Simulation summary

Within r2SCAN+rVV10, Fe substituting for Ti with an associated O vacancy at the (100) 180° domain wall in the tetragonal phase of BaTiO<sub>3</sub> (a, b matched to SrTiO<sub>3</sub>, Q = +1 e, positions (0.5, 0.5, 0.5) and (0, 0.5, 0.5) relative to the paraelectric parent cell, defect density 1 per 65 Å² of wall) is found to have a shortest iron bond at the most stable domain-wall position of 1.85 Å, a Fe Bader charge at the energetically favoured wall site of 1.70 e, a magnetic moment of Fe (at its best place at the wall) of 3.92 μB, a distance from Fe to its nearest bonded neighbour in the preferred domain of 1.85 Å, a Bader partial charge of the iron atom in its preferred domain of 1.70 e and a magnetic moment of Fe (in its preferred domain) of 3.92 μB.